Calculated properties

compound, case, method, Bader charge of Co (ground state) [e], "Bader charge of Co (with the core hole, counting its charge) [e]", local spin moment of Co (ground state) [μB], local spin moment of Co (with the core hole) [μB]
bare Co(0001), "surface Co atom (bonded to 9 Co, and to O of the adsorbate; 0.1 Å above the adsorbate-free surface's top heavy atom) beside intact adsorbed H2O, coverage 1.19 per nm²", r²SCAN on r²SCAN+rVV10 geometries, 0.15, 0.04, 1.88, 0.57